{"formula": "bare Cu(111)", "case": "reaction [C4H9S]* + CoCp2 → C5H5* + [C4H9S]Co(C5H5) (CoCp2 = bis(cyclopentadienyl)cobalt) at a full inhibitor layer of butanethiol (bound by BuSH → C4H9S* + ½ H2; 6.1 per nm²), less one molecule per cell,, 1.48 nm² cell", "xc": "r2SCAN+rVV10", "remark": "an inhibitor lifts off the surface, over an unknown barrier; an unconfirmed saddle", "Co–S distance between the reacting atoms in the transition state [Å]": 2.87, "reacting Co-C distance at the transition state, shortest of 5 [Å]": 2.22, "longest of the 5 reacting Co–C distances at the transition state [Å]": 2.43, "C–Cu distance between the reacting atoms in the transition state [Å]": 2.23}